First-principles data

orthorhombic InAl₂N₃ (No. 44), +0.5% (010) biaxial strain by HSEsol => calculated band gap 2.86 eV
YCuMg5 (P4/mmm) by DFT (r2SCAN) => calculated band gap 0.00 eV